Relaxed structures from a DFT study of P on O's site in MgZnO2 (Pmc21)

They can include metastable forms and reference structures, such as a clean host or a free molecule. Learned potentials proposed many of the starting structures, and made any amorphous part.

A periodic cell (Mg16O31PZn16, charge +4, net moment 1 μB), relaxed in HSE06:
64
Lattice="-6.5291 5.614 5.1527 -6.5291 5.614 -5.1527 -6.5291 -5.614 5.1527" pbc="T T T"
O -6.666 4.969 -4.081
P -6.973 5.478 -2.578
Mg -9.863 4.786 -2.518
O -4.927 3.616 -2.072
O -7.874 4.247 -2.063
O -9.893 6.642 -1.92
Zn -4.916 3.805 -0.097
Zn -11.066 9.287 -0.113
Mg -9.82 0.981 0.031
Mg -6.523 1.026 -0.024
Zn -11.455 3.802 -0.003
Mg -9.825 6.619 0.039
Mg -3.242 0.991 0.052
Zn -8.117 3.834 0.07
O -8.18 1.946 0.491
O -4.886 1.923 0.528
O -11.454 1.903 0.614
O -9.785 4.73 0.555
O -6.502 4.715 0.648
O -13.063 4.754 0.614
O -11.533 7.6 0.722
Mg -12.974 8.641 1.908
Mg -6.548 -0.933 2.539
Zn -8.128 1.854 2.491
Zn -4.976 1.888 2.489
Zn -14.887 1.988 2.51
Zn -11.169 2.021 2.503
Mg -9.745 4.637 2.524
Mg -9.847 -0.947 2.607
Mg -6.531 4.638 2.608
Mg -13.032 4.668 2.568
Zn -14.831 6.977 2.587
Zn -11.12 7.344 2.761
O -6.551 0.934 3.141
O -14.709 3.805 3.143
O -13.032 6.678 3.1
O -8.177 -1.819 3.154
O -4.895 -1.821 3.181
O -9.761 0.952 3.188
O -8.148 3.718 3.194
O -4.933 3.737 3.202
O -11.401 3.787 3.17
O -16.452 6.456 3.221
O -9.607 6.417 3.252
Mg -6.548 -4.502 5.068
Zn -8.168 -1.78 5.124
Mg -6.504 0.943 5.074
Mg -9.77 1.013 5.145
Zn -14.642 3.798 5.146
Zn -8.424 3.771 5.07
Zn -11.452 3.819 5.167
Mg -13.035 1 5.601
O -8.164 -3.658 5.722
O -9.812 -0.846 5.711
O -14.714 1.915 5.739
O -11.373 1.939 5.739
O -13.056 4.773 5.713
O -16.273 4.75 5.795
O -9.829 4.755 5.841
O -8.006 2.036 5.915
Mg -9.874 -1.006 7.655
Zn -11.413 1.958 7.738
Zn -14.675 1.951 7.753
O -13.037 0.931 8.252

A periodic cell (Mg16O31PZn16, charge +3), relaxed in HSE06 with forces of up to 0.13 eV/Å left:
64
Lattice="-6.5291 5.614 5.1527 -6.5291 5.614 -5.1527 -6.5291 -5.614 5.1527" pbc="T T T"
Mg -6.448 4.45 -2.531
O -4.827 3.585 -1.972
O -8.163 3.797 -1.96
O -9.789 6.523 -1.982
Zn -11.419 4.036 -0.139
Mg -9.791 0.905 -0.034
Mg -3.305 0.925 0.011
Zn -8.178 3.713 0.016
Zn -4.9 3.678 0.007
Mg -9.767 6.592 -0.014
Mg -6.567 0.982 0.056
Zn -11.422 9.302 0.082
O -11.492 1.951 0.165
O -4.907 1.814 0.649
O -13.085 4.706 0.618
O -9.769 4.722 0.58
O -11.423 7.417 0.603
O -8.251 1.831 0.652
O -6.538 4.538 0.719
O -13.056 10.319 0.658
Zn -11.771 2.492 1.981
Zn -15.002 2.048 2.445
Mg -6.554 -0.928 2.504
Mg -3.232 -0.936 2.521
Mg -9.735 4.723 2.543
Mg -9.781 -1.118 2.557
Zn -4.958 1.819 2.607
Zn -8.201 1.869 2.594
Mg -16.39 4.621 2.645
Mg -13.178 4.836 2.584
Zn -11.428 7.352 2.582
Zn -14.698 7.545 2.614
Mg -6.536 4.441 2.667
O -11.467 4.047 3.035
O -4.9 -1.77 3.065
O -16.349 6.532 3.09
O -8.117 -1.856 3.187
O -6.618 0.905 3.186
O -8.226 3.692 3.225
O -14.7 3.76 3.17
O -9.758 6.526 3.222
O -4.893 3.669 3.267
O -13.124 6.624 3.253
O -9.992 0.713 3.359
P -11.618 0.953 3.577
Mg -6.609 -4.75 5.023
Zn -11.452 3.873 4.988
Mg -6.542 0.975 5.149
O -11.547 1.711 5.058
Zn -8.158 -1.868 5.15
Zn -14.684 3.725 5.156
Zn -8.177 3.736 5.199
Mg -9.699 0.851 5.415
O -8.139 -3.792 5.73
O -9.827 4.65 5.723
O -13.066 4.681 5.704
O -9.801 -1.012 5.841
O -14.694 1.869 5.776
O -8.151 1.87 5.786
O -16.324 4.686 5.765
Mg -13.104 0.836 5.952
Zn -14.8 1.935 7.767
O -13.047 0.858 8.081
Zn -11.427 1.958 8.254

A periodic cell (Mg16O31PZn16, charge +2, net moment 1 μB), relaxed in HSE06 with forces of up to 0.13 eV/Å left:
64
Lattice="-6.5291 5.614 5.1527 -6.5291 5.614 -5.1527 -6.5291 -5.614 5.1527" pbc="T T T"
Mg -6.495 4.053 -3.044
Mg -9.787 4.683 -2.579
O -8.189 3.633 -2.13
O -4.832 3.594 -2.119
O -9.832 6.551 -1.976
O -6.53 5.206 -0.264
Zn -8.242 3.732 -0.183
Zn -4.819 3.731 -0.181
Mg -6.529 0.971 -0.005
Mg -9.777 6.587 -0.006
Zn -11.211 9.278 -0.049
Mg -9.779 0.976 0.051
Mg -3.274 0.979 0.077
Zn -11.428 3.804 0.05
O -13.057 10.253 0.207
O -11.436 1.889 0.623
O -8.137 1.944 0.552
O -4.926 1.943 0.558
O -13.057 4.717 0.637
O -9.732 4.716 0.579
O -11.436 7.46 0.591
Zn -8.125 1.865 2.533
Zn -4.931 1.867 2.536
Mg -9.767 4.667 2.548
Mg -9.795 -0.938 2.578
Mg -6.528 -0.936 2.603
Zn -11.28 1.96 2.584
Mg -13.063 4.647 2.596
Zn -14.724 7.333 2.568
Zn -11.382 7.31 2.572
Zn -14.789 1.955 2.653
O -8.201 3.718 3.14
O -4.86 3.723 3.137
O -8.165 -1.795 3.248
O -4.886 -1.797 3.234
O -9.762 0.934 3.177
O -6.531 0.936 3.166
O -14.723 3.806 3.177
O -11.406 3.782 3.167
O -16.336 6.489 3.25
O -13.059 6.508 3.185
Mg -6.532 4.617 3.297
O -9.776 6.471 3.273
P -13.074 0.447 3.453
Mg -9.82 0.973 5.148
Mg -6.533 0.951 5.13
Zn -8.369 3.668 5.112
Mg -6.533 -4.583 5.151
Zn -8.162 -1.819 5.219
Zn -14.67 3.792 5.161
Zn -11.454 3.789 5.156
O -9.857 -0.896 5.73
O -8.16 1.846 5.742
O -8.145 -3.727 5.812
O -16.296 4.736 5.78
O -13.06 4.725 5.783
O -9.828 4.728 5.778
O -14.801 1.973 5.89
O -11.346 1.96 5.866
Mg -13.077 1.165 6.057
Mg -9.823 -0.941 7.695
Zn -14.86 1.987 7.872
Zn -11.271 1.984 7.853
O -13.062 0.954 8.151

A periodic cell (Mg16O31PZn16, charge +1), relaxed in HSE06:
64
Lattice="-6.5291 5.614 5.1527 -6.5291 5.614 -5.1527 -6.5291 -5.614 5.1527" pbc="T T T"
Mg -6.457 4.42 -2.59
Mg -9.768 4.661 -2.58
O -4.819 3.62 -1.982
O -8.16 3.696 -2.02
O -9.766 6.541 -2.013
Mg -9.696 0.887 -0.025
Mg -6.506 0.942 -0.028
Zn -8.123 3.739 -0.034
Zn -4.943 3.727 -0.002
Zn -11.422 3.921 0.008
Mg -9.799 6.597 -0.042
Mg -3.279 0.917 0.103
Zn -11.384 9.314 0.057
O -11.384 1.903 0.262
O -8.128 1.855 0.541
O -4.902 1.847 0.606
O -13.088 4.715 0.598
O -9.736 4.731 0.57
O -11.461 7.43 0.597
O -13.077 10.296 0.593
O -6.545 4.547 0.821
Zn -11.191 2.015 2.245
Mg -6.537 -0.918 2.54
Zn -8.064 1.892 2.517
Mg -9.699 4.713 2.544
Zn -14.705 7.43 2.537
Mg -9.807 -0.935 2.582
Zn -4.876 1.858 2.576
Mg -13.07 4.661 2.555
Zn -11.406 7.373 2.579
Zn -14.688 1.989 2.668
Mg -6.499 4.505 2.77
O -9.688 0.966 3.026
O -11.349 3.849 3.01
O -16.345 6.526 3.147
O -8.152 -1.777 3.227
O -4.905 -1.79 3.151
O -6.495 0.929 3.178
O -8.176 3.724 3.227
O -4.834 3.71 3.241
O -14.747 3.876 3.168
O -13.077 6.521 3.161
O -9.789 6.498 3.294
P -12.735 1.081 3.559
Mg -9.879 0.939 4.973
O -11.824 1.679 4.985
Zn -11.478 3.774 4.969
Mg -6.59 0.968 5.141
Zn -14.702 3.726 5.142
Mg -6.574 -4.675 5.164
Zn -8.2 -1.84 5.205
Zn -8.22 3.707 5.19
O -9.86 -0.876 5.709
O -8.278 1.819 5.711
O -13.051 4.662 5.716
O -8.16 -3.748 5.787
O -9.875 4.61 5.759
O -16.323 4.682 5.778
O -14.834 1.926 5.925
Mg -13.248 0.852 6.047
Mg -9.844 -0.93 7.674
Zn -14.875 2.007 7.89
O -13.076 0.914 8.169
Zn -11.406 1.939 8.302

A periodic cell (Mg16O31PZn16, net moment 1 μB), relaxed in HSE06:
64
Lattice="-6.5291 5.614 5.1527 -6.5291 5.614 -5.1527 -6.5291 -5.614 5.1527" pbc="T T T"
Mg -6.506 4.257 -2.704
Mg -9.767 4.682 -2.562
O -8.193 3.645 -2.002
O -4.841 3.622 -1.992
O -9.872 6.56 -2.004
Mg -9.76 0.939 -0.014
Mg -6.53 0.944 -0.03
Mg -3.296 0.936 0.018
Mg -13.059 0.983 0.012
Zn -8.124 3.749 -0.016
Zn -4.939 3.748 -0.01
Zn -11.413 3.819 -0.018
Mg -9.77 6.593 -0.038
Zn -11.365 9.329 0.007
O -11.377 1.911 0.452
O -13.062 10.28 0.523
O -8.145 1.856 0.563
O -4.918 1.856 0.572
O -13.059 4.702 0.614
O -9.754 4.724 0.571
O -11.427 7.453 0.59
O -6.534 4.582 0.794
Zn -11.254 1.969 2.433
Mg -6.531 -0.931 2.544
Zn -8.116 1.871 2.54
Zn -4.948 1.872 2.546
Zn -14.865 2.011 2.501
Mg -9.743 4.679 2.541
Mg -9.818 -0.929 2.595
Mg -13.06 4.62 2.583
Zn -14.722 7.382 2.562
Zn -11.39 7.368 2.567
Mg -6.533 4.585 2.75
O -9.717 0.949 3.148
O -11.365 3.816 3.143
O -8.16 -1.794 3.178
O -4.898 -1.795 3.161
O -6.532 0.917 3.184
O -8.19 3.721 3.198
O -4.872 3.725 3.198
O -14.768 3.857 3.159
O -16.349 6.515 3.187
O -13.06 6.503 3.157
O -9.777 6.494 3.218
P -13.058 0.936 3.268
Mg -9.839 0.98 5.111
Mg -6.539 0.951 5.149
Zn -14.7 3.74 5.143
Zn -11.431 3.731 5.128
Zn -8.179 -1.804 5.15
Zn -8.226 3.714 5.16
O -8.204 -3.709 5.656
O -9.839 -0.89 5.72
O -8.179 1.838 5.74
O -13.061 4.689 5.725
Mg -13.096 0.905 5.795
O -11.418 1.891 5.828
O -16.325 4.704 5.781
O -9.807 4.688 5.779
O -14.755 1.913 5.864
Mg -9.858 -0.919 7.685
Zn -14.768 1.948 7.849
Zn -11.378 1.945 7.827
O -13.068 0.928 8.248

A periodic cell (Mg16O31PZn16, charge -1), relaxed in HSE06:
64
Lattice="-6.5291 5.614 5.1527 -6.5291 5.614 -5.1527 -6.5291 -5.614 5.1527" pbc="T T T"
Mg -6.533 4.283 -2.763
Mg -9.752 4.683 -2.556
O -8.199 3.609 -2.002
O -4.868 3.609 -2.002
O -9.9 6.562 -1.994
Mg -6.533 0.936 -0.051
Mg -9.758 0.941 0
Mg -3.308 0.942 -0.001
Zn -11.406 3.816 -0.017
Zn -8.092 3.77 -0.022
Zn -4.974 3.771 -0.022
Mg -9.741 6.597 -0.034
Zn -11.351 9.308 -0.021
Mg -13.062 0.966 0.212
O -13.062 10.188 0.431
O -11.342 1.935 0.483
O -8.131 1.863 0.555
O -4.935 1.864 0.555
O -13.062 4.697 0.615
O -9.741 4.727 0.558
O -11.413 7.433 0.581
O -6.533 4.642 0.818
Mg -6.533 -0.931 2.544
Zn -8.109 1.877 2.53
Zn -4.956 1.877 2.531
Zn -14.862 1.978 2.495
Zn -11.262 1.979 2.495
Mg -9.736 4.691 2.523
Mg -9.844 -0.931 2.598
Mg -13.062 4.586 2.585
Zn -14.732 7.365 2.559
Zn -11.392 7.365 2.56
Mg -6.533 4.658 2.791
O -13.062 6.479 3.142
O -8.17 -1.782 3.167
O -4.897 -1.782 3.166
P -13.061 0.885 3.171
O -9.694 0.948 3.158
O -6.533 0.917 3.183
O -8.19 3.726 3.169
O -4.876 3.726 3.169
O -14.779 3.851 3.163
O -11.345 3.851 3.162
O -16.351 6.5 3.204
O -9.773 6.5 3.204
Zn -8.19 -1.798 5.136
Mg -6.533 0.946 5.148
Mg -9.854 0.983 5.118
Zn -14.697 3.72 5.144
Zn -11.427 3.72 5.144
Zn -8.244 3.694 5.131
O -8.253 -3.679 5.636
Mg -13.062 0.96 5.56
O -9.855 -0.886 5.711
O -8.182 1.82 5.733
O -13.062 4.692 5.725
O -16.325 4.697 5.78
O -9.8 4.698 5.78
O -14.742 1.915 5.906
O -11.382 1.915 5.906
Mg -9.859 -0.923 7.675
Zn -14.707 1.925 7.886
Zn -11.418 1.925 7.887
O -13.062 0.952 8.429

A periodic cell (Mg16O31PZn16, charge +1, net moment 2 μB), relaxed in HSE06:
64
Lattice="-6.5291 5.614 5.1527 -6.5291 5.614 -5.1527 -6.5291 -5.614 5.1527" pbc="T T T"
Mg -6.529 4.207 -2.739
Mg -9.765 4.681 -2.574
O -8.203 3.655 -1.998
O -4.855 3.653 -1.998
O -9.767 6.571 -2.012
Mg -9.773 0.935 -0.006
Mg -3.288 0.936 -0.005
Mg -6.53 0.962 -0.018
Zn -8.13 3.74 -0.008
Zn -4.93 3.741 -0.008
Zn -11.421 3.825 -0.024
Mg -9.758 6.588 -0.032
Zn -11.355 9.327 -0.002
O -11.416 1.898 0.478
O -13.059 10.288 0.509
O -8.164 1.851 0.58
O -4.897 1.852 0.58
O -13.059 4.709 0.61
O -9.762 4.717 0.568
O -11.414 7.455 0.583
O -6.53 4.564 0.788
Zn -14.867 2.072 2.412
Zn -11.246 2.073 2.41
Mg -6.53 -0.92 2.535
Zn -8.143 1.854 2.548
Zn -4.917 1.854 2.548
Mg -9.741 4.697 2.535
Mg -9.823 -0.934 2.58
Mg -13.06 4.675 2.578
Zn -14.73 7.389 2.563
Zn -11.388 7.388 2.562
Mg -6.53 4.531 2.745
O -9.822 0.957 3.141
O -14.74 3.848 3.145
O -11.38 3.846 3.145
O -8.162 -1.786 3.158
O -4.898 -1.786 3.159
O -6.53 0.93 3.177
O -8.207 3.706 3.193
O -4.853 3.706 3.193
O -16.351 6.517 3.195
O -13.059 6.542 3.165
O -9.767 6.516 3.195
P -13.059 0.915 3.345
Mg -6.531 -4.65 5.084
Zn -8.169 -1.789 5.129
Mg -9.832 0.975 5.122
Mg -6.53 0.96 5.146
Zn -14.685 3.751 5.138
Zn -11.433 3.752 5.139
Zn -8.234 3.714 5.151
O -8.174 -3.715 5.63
O -9.828 -0.897 5.72
O -8.176 1.842 5.736
O -13.059 4.702 5.72
O -14.709 1.897 5.807
O -11.409 1.898 5.808
O -16.316 4.697 5.772
O -9.803 4.697 5.771
Mg -13.058 0.888 5.948
Mg -9.849 -0.917 7.687
Zn -14.775 1.968 7.812
Zn -11.343 1.968 7.813
O -13.059 0.916 8.172

A periodic cell (Mg16O31PZn16, charge +7), relaxed in DD-RSH-CAM with forces of up to 0.11 eV/Å left:
64
Lattice="-6.5291 5.614 5.1527 -6.5291 5.614 -5.1527 -6.5291 -5.614 5.1527" pbc="T T T"
Mg -9.731 4.761 -2.596
O -5.221 4.193 -2.203
O -7.647 4.128 -2.145
O -9.733 6.559 -1.898
P -6.434 4.884 -1.571
Zn -11.12 9.388 -0.331
Mg -6.414 0.919 0.018
Mg -9.778 0.982 -0.043
Mg -3.172 0.975 0.045
Zn -11.413 3.815 0.004
O -6.444 4.718 -0.024
Mg -13.01 6.542 0.027
Mg -9.754 6.647 0.041
O -12.99 10.228 -0.042
Zn -8.281 3.769 0.414
O -8.098 1.886 0.481
O -11.4 1.857 0.594
O -4.83 1.86 0.599
Zn -4.663 3.723 0.613
O -9.808 4.797 0.642
O -13.003 4.737 0.665
O -11.487 7.71 0.729
Mg -12.954 8.977 1.411
Mg -9.822 -1.249 2.403
Zn -7.734 1.945 2.382
Zn -11.736 2.088 2.431
Zn -14.799 1.957 2.55
Mg -6.496 -0.966 2.62
Zn -4.819 1.734 2.577
Mg -16.145 4.693 2.62
Mg -13.031 4.68 2.609
Mg -9.825 4.669 2.587
Zn -11.287 7.136 2.598
Zn -14.584 7.424 2.844
O -8.163 3.711 2.918
O -4.791 3.744 2.855
Mg -6.477 4.675 3.118
O -16.254 6.606 3.092
O -8.201 -1.798 3.202
O -4.787 -1.763 3.212
O -6.476 0.91 3.247
O -14.597 3.745 3.212
O -11.414 3.748 3.208
O -12.96 6.568 3.222
O -12.983 0.768 3.327
O -9.687 6.502 3.25
Zn -8.35 3.792 4.912
Mg -6.499 -4.616 5.062
Zn -8.073 -1.83 5.176
Zn -14.558 3.776 5.178
Zn -11.406 3.806 5.21
Mg -13.003 1.13 5.704
O -16.264 4.748 5.693
O -8.066 -3.729 5.773
O -9.658 -0.798 5.805
O -14.712 1.937 5.821
O -11.307 1.95 5.808
O -13.004 4.73 5.825
O -9.742 4.726 5.765
Mg -9.634 1.105 5.862
O -7.922 2.115 5.975
Zn -14.684 1.936 7.794
Zn -11.381 2.03 7.812
O -12.998 0.972 8.114

A periodic cell (Mg16O31PZn16, charge +6, net moment 1 μB), relaxed in DD-RSH-CAM with forces of up to 0.19 eV/Å left:
64
Lattice="-6.5291 5.614 5.1527 -6.5291 5.614 -5.1527 -6.5291 -5.614 5.1527" pbc="T T T"
Mg -9.714 4.763 -2.582
O -7.651 4.157 -2.181
O -5.228 4.177 -2.184
O -9.745 6.579 -1.916
P -6.446 4.886 -1.57
Zn -11.105 9.392 -0.316
Mg -6.451 0.939 0.038
Mg -9.77 0.977 0.017
Zn -11.401 3.791 0.012
O -6.457 4.715 -0.02
Mg -12.996 6.535 0.007
Mg -9.757 6.644 0.032
O -12.991 10.234 -0.043
Mg -3.175 0.98 0.051
Zn -8.257 3.737 0.534
O -11.397 1.866 0.617
O -8.107 1.864 0.552
O -4.835 1.862 0.581
Zn -4.676 3.723 0.594
O -9.798 4.796 0.637
O -12.996 4.736 0.66
O -11.503 7.703 0.721
Mg -12.971 8.977 1.412
Mg -9.79 -1.028 2.498
Zn -8.027 1.805 2.521
Zn -11.435 1.986 2.529
Mg -6.482 -0.958 2.618
Zn -4.861 1.752 2.568
Zn -14.758 1.958 2.565
Mg -13.008 4.643 2.609
Mg -16.154 4.729 2.589
Mg -9.829 4.705 2.586
Zn -11.301 7.194 2.622
Zn -14.638 7.311 2.733
O -8.159 3.732 2.887
O -4.779 3.756 2.858
Mg -6.469 4.671 3.115
O -8.187 -1.788 3.205
O -4.778 -1.775 3.207
O -6.499 0.924 3.232
O -11.387 3.749 3.216
O -14.614 3.766 3.207
O -16.277 6.577 3.202
O -12.977 6.564 3.215
O -12.965 0.771 3.328
O -9.698 6.528 3.253
Zn -8.35 3.81 4.882
Mg -6.483 -4.602 5.082
Zn -8.061 -1.839 5.175
Zn -14.579 3.786 5.186
Zn -11.403 3.811 5.212
Mg -9.641 1.091 5.475
Mg -12.999 1.124 5.727
O -16.267 4.733 5.737
O -8.07 -3.731 5.774
O -9.667 -0.795 5.771
O -14.709 1.932 5.805
O -11.291 1.94 5.796
O -13.003 4.728 5.819
O -9.733 4.729 5.769
O -7.942 2.099 5.919
Zn -14.696 1.963 7.781
Zn -11.325 2.002 7.794
O -12.997 0.975 8.087

A periodic cell (Mg16O31PZn16, charge +5), relaxed in DD-RSH-CAM with forces of up to 0.16 eV/Å left:
64
Lattice="-6.5291 5.614 5.1527 -6.5291 5.614 -5.1527 -6.5291 -5.614 5.1527" pbc="T T T"
Mg -9.749 4.757 -2.566
O -7.749 4.078 -2.129
O -5.309 4.077 -2.128
O -9.804 6.589 -1.919
P -6.528 4.977 -1.628
Zn -11.157 9.406 -0.249
Mg -6.529 0.947 0.033
Mg -9.81 0.969 0.05
Mg -3.248 0.969 0.05
Zn -11.46 3.798 0.012
O -6.529 4.769 -0.018
Mg -9.82 6.653 0.036
O -13.058 10.252 0.01
Zn -8.288 3.738 0.404
Zn -4.77 3.738 0.404
O -11.448 1.887 0.614
O -8.161 1.876 0.565
O -4.897 1.876 0.565
O -9.838 4.793 0.616
O -13.058 4.741 0.654
O -11.565 7.692 0.733
Mg -13.058 8.962 1.446
Zn -14.906 2.028 2.524
Zn -11.212 2.028 2.525
Mg -9.838 -0.857 2.587
Mg -6.529 -0.942 2.613
Zn -8.126 1.798 2.56
Zn -4.932 1.798 2.56
Mg -13.058 4.648 2.607
Mg -16.26 4.742 2.568
Mg -9.857 4.741 2.568
Zn -14.734 7.285 2.673
Zn -11.382 7.285 2.673
O -8.224 3.752 2.941
O -4.834 3.751 2.94
O -8.23 -1.774 3.206
O -4.828 -1.774 3.206
O -6.529 0.932 3.22
O -9.784 0.975 3.233
O -14.69 3.791 3.207
O -11.427 3.79 3.207
Mg -6.529 4.644 3.161
O -13.058 6.564 3.205
O -16.345 6.559 3.254
O -9.771 6.559 3.253
Zn -8.431 3.793 4.903
Mg -6.529 -4.595 5.117
Mg -6.529 0.933 5.148
Zn -8.127 -1.816 5.165
Mg -9.768 1.039 5.189
Zn -14.647 3.785 5.206
Zn -11.469 3.785 5.206
O -8.14 -3.726 5.766
O -9.75 -0.821 5.769
O -14.751 1.918 5.806
O -11.365 1.918 5.806
O -16.308 4.732 5.787
O -13.058 4.729 5.81
O -9.809 4.732 5.787
Mg -13.058 1.058 5.936
O -8.022 2.078 5.885
Zn -14.779 2.001 7.794
Zn -11.337 2.001 7.794
O -13.058 0.962 8.076

A periodic cell (Mg16O31PZn16, charge +4, net moment 1 μB), relaxed in DD-RSH-CAM with forces of up to 0.16 eV/Å left:
64
Lattice="-6.5291 5.614 5.1527 -6.5291 5.614 -5.1527 -6.5291 -5.614 5.1527" pbc="T T T"
O -6.673 4.945 -4.085
P -7.016 5.452 -2.605
O -4.906 3.604 -2.071
O -7.886 4.231 -2.071
O -9.898 6.642 -1.916
Zn -4.916 3.793 -0.091
Zn -11.063 9.275 -0.121
Mg -9.813 0.972 0.021
Mg -6.522 1.016 -0.023
Mg -3.24 0.984 0.041
Zn -11.444 3.809 -0.006
Mg -9.813 6.607 0.038
Zn -8.119 3.826 0.094
O -8.177 1.931 0.499
O -4.885 1.907 0.527
O -11.443 1.902 0.598
O -9.782 4.732 0.575
O -13.062 4.752 0.609
O -6.503 4.711 0.661
O -11.533 7.6 0.725
Mg -12.948 8.639 1.913
Mg -6.55 -0.919 2.54
Zn -8.124 1.853 2.503
Zn -4.981 1.892 2.493
Zn -14.922 2.015 2.493
Zn -11.157 2.035 2.487
Mg -9.739 4.651 2.539
Mg -9.842 -0.945 2.591
Mg -3.354 -0.813 2.61
Mg -6.531 4.645 2.614
Mg -13.031 4.672 2.555
Zn -14.822 6.991 2.573
Zn -11.132 7.332 2.765
O -14.712 3.824 3.139
O -13.029 6.676 3.103
O -8.174 -1.806 3.152
O -4.898 -1.807 3.178
O -6.548 0.937 3.156
O -9.765 0.952 3.185
O -8.149 3.723 3.192
O -4.928 3.745 3.192
O -11.4 3.798 3.164
O -16.442 6.467 3.221
O -9.606 6.424 3.254
Mg -6.544 -4.496 5.074
Zn -8.174 -1.775 5.121
Mg -6.5 0.941 5.083
Mg -9.794 0.998 5.134
Zn -8.41 3.766 5.079
Zn -14.639 3.795 5.15
Zn -11.454 3.813 5.167
Mg -13.037 0.991 5.628
O -8.167 -3.659 5.71
O -9.814 -0.843 5.722
O -14.711 1.908 5.747
O -11.379 1.932 5.748
O -13.054 4.769 5.718
O -16.273 4.747 5.785
O -9.828 4.754 5.828
O -7.992 2.038 5.915
Mg -9.879 -0.982 7.662
Zn -14.677 1.955 7.765
Zn -11.408 1.961 7.751
O -13.037 0.937 8.259

A periodic cell (Mg16O31PZn16, charge +3), relaxed in DD-RSH-CAM with forces of up to 0.18 eV/Å left:
64
Lattice="-6.5291 5.614 5.1527 -6.5291 5.614 -5.1527 -6.5291 -5.614 5.1527" pbc="T T T"
Mg -6.444 4.448 -2.545
O -4.835 3.576 -1.975
O -8.159 3.801 -1.965
O -9.798 6.527 -1.977
Zn -11.418 4.048 -0.149
Mg -9.783 0.895 -0.026
Mg -3.305 0.921 0.002
Mg -6.568 0.971 0.042
Zn -8.176 3.719 0.018
Zn -4.906 3.675 0.013
Mg -9.766 6.583 -0.01
Zn -11.42 9.297 0.07
O -11.492 1.953 0.155
O -8.244 1.829 0.649
O -4.91 1.804 0.643
O -13.085 4.7 0.621
O -9.77 4.72 0.586
O -11.423 7.411 0.596
O -13.053 10.314 0.65
O -6.539 4.54 0.733
Zn -11.728 2.517 1.978
Zn -15.028 2.059 2.437
Mg -6.557 -0.925 2.506
Mg -3.233 -0.928 2.519
Mg -9.734 4.735 2.543
Mg -9.791 -1.125 2.559
Zn -4.962 1.819 2.607
Zn -8.178 1.874 2.59
Mg -16.391 4.638 2.645
Mg -13.18 4.838 2.581
Zn -11.429 7.347 2.58
Zn -14.703 7.544 2.619
Mg -6.537 4.464 2.671
O -11.467 4.071 3.045
O -4.901 -1.766 3.066
O -16.342 6.532 3.115
O -8.124 -1.853 3.184
O -6.613 0.902 3.196
O -8.224 3.697 3.221
O -14.707 3.769 3.169
O -9.759 6.53 3.222
O -13.127 6.62 3.247
O -4.894 3.678 3.255
O -10.001 0.691 3.372
P -11.61 0.949 3.574
Mg -6.611 -4.754 5.032
O -11.54 1.694 5.043
Zn -11.453 3.885 4.992
Zn -8.159 -1.87 5.148
Mg -6.543 0.967 5.158
Zn -14.689 3.726 5.157
Zn -8.18 3.732 5.197
Mg -9.692 0.831 5.397
O -8.143 -3.794 5.725
O -13.07 4.681 5.71
O -9.823 4.656 5.724
O -9.803 -1.016 5.847
O -14.693 1.865 5.778
O -8.158 1.861 5.785
O -16.33 4.682 5.773
Mg -13.103 0.832 5.942
Zn -14.791 1.93 7.768
O -13.05 0.869 8.079
Zn -11.425 1.952 8.291

A periodic cell (Mg16O31PZn16, charge +2, net moment 1 μB), relaxed in DD-RSH-CAM with forces of up to 0.23 eV/Å left:
64
Lattice="-6.5291 5.614 5.1527 -6.5291 5.614 -5.1527 -6.5291 -5.614 5.1527" pbc="T T T"
Mg -6.5 4.107 -3.017
O -8.194 3.636 -2.137
O -4.833 3.607 -2.128
O -9.834 6.547 -1.973
O -6.532 5.212 -0.263
Zn -8.255 3.719 -0.188
Zn -4.805 3.718 -0.185
Mg -13.06 1.031 0.013
Mg -9.771 0.958 0.038
Mg -6.529 0.958 -0.008
Zn -11.428 3.812 0.043
Mg -9.772 6.578 -0.004
Zn -11.225 9.267 -0.039
Mg -3.283 0.961 0.06
O -13.057 10.256 0.221
O -11.425 1.886 0.606
O -8.137 1.931 0.553
O -4.925 1.929 0.557
O -13.058 4.715 0.64
O -9.732 4.712 0.585
O -11.431 7.443 0.588
Zn -8.121 1.867 2.541
Zn -4.934 1.869 2.543
Mg -9.788 -0.93 2.567
Mg -6.529 -0.929 2.596
Mg -3.266 -0.927 2.563
Zn -14.833 1.978 2.621
Zn -11.242 1.982 2.558
Mg -13.061 4.655 2.595
Mg -9.76 4.68 2.552
Zn -14.72 7.337 2.563
Zn -11.388 7.32 2.568
O -8.2 3.724 3.149
O -4.86 3.729 3.147
O -8.165 -1.789 3.243
O -4.889 -1.792 3.23
O -9.76 0.933 3.18
O -6.53 0.933 3.169
O -14.726 3.815 3.172
O -11.399 3.792 3.162
O -16.332 6.493 3.248
O -13.059 6.508 3.187
Mg -6.531 4.617 3.318
O -9.782 6.479 3.267
P -13.073 0.471 3.483
Mg -6.532 0.944 5.129
Mg -9.823 0.963 5.149
Zn -8.356 3.657 5.122
Zn -8.161 -1.812 5.211
Zn -14.672 3.783 5.164
Zn -11.45 3.779 5.159
O -9.857 -0.901 5.734
O -8.164 1.829 5.738
O -8.156 -3.733 5.792
O -16.3 4.729 5.776
O -13.058 4.717 5.779
O -9.822 4.722 5.774
O -14.799 1.962 5.901
O -11.346 1.95 5.878
Mg -13.075 1.162 6.066
Mg -9.83 -0.929 7.699
Zn -14.851 1.985 7.877
Zn -11.278 1.981 7.86
O -13.062 0.947 8.161
